Simulation summary

HfNiSi (R-3m), neutral hafnium on the nickel site (7-fold site), 36-atom host supercell by HSE06 => calculated widest gap near the Fermi level 0.206 eV, calculated gap between filled and empty levels 0.206 eV